Simulation summary

Task: estimate the rVV10 result for a Vac_Ba[0] center (6-fold site) in Ba₂SiS₄ (Ama2, #40) (supercell of 28 atoms).
Answer: total spin moment ms of the cell 2 μB and largest on-site spin moment 0.275 μB